Ru(0001) slab with an ordered (2×2) overlayer of O adatoms in threefold hcp positions (¼ monolayer), Cl atom (bonded to 3 Ru of the surface) of reacted MoOCl4 (split into Cl3MoO (on O and Ru) and Cl (on Ru)), coverage 0.99 per nm² by r2SCAN+rVV10 (remark: other products may be lower) → shortest bond length Cl-Ru (to the surface) 2.45 Å, longest bond length Cl-Ru (to the surface) 2.51 Å, height above the adsorbate-free surface's top heavy atom 0.8 Å
2H-MoSe2 (P63/mmc), interstitial Mg by HSE → distance from the Mg atom to its nearest neighbour, Se (charge +2) 2.59 Å, distance from the Mg atom to its nearest neighbour, Se (charge 0) 2.59 Å
reaction Ti(N(CH3)2)* → Ti(CH3NCH2)* + H* on Si-terminated TiSi(210) (axes b < c < a) by harmonic transition-state theory on r2SCAN+rVV10//rev-vdW-DF2 (remark: the same calculation in rev-vdW-DF2 missed its lab check on barriers; the barrier may be too low, as DFT didn't follow the whole path) → log10 of the forward rate constant in s⁻¹ (200 °C) 4.3, log10 of the forward rate constant in s⁻¹ (300 °C) 5.6, log10 of the forward rate constant in s⁻¹ (400 °C) 6.6, log10 of the backward rate constant in s⁻¹ (300 °C, per site at unit coverages) 8.4
free-standing 2H-MoS2 monolayer with In at the Mo site by HSE (remark: a lower bound, as the guest's own compounds aren't counted; not checked against measurements) → formation energy when neutral (Mo-rich, with In from solid In) 5.67 eV, formation energy when neutral (S-rich, with In from solid In) 2.74 eV